First-principles data

- Ge1 N8 Pb1 Si3 Sn1 (Pm), (001)-plane biaxial strain: +2%: PET-MAD-S 1.6 (machine-learned potential) average volume per atom 13 A^3/atom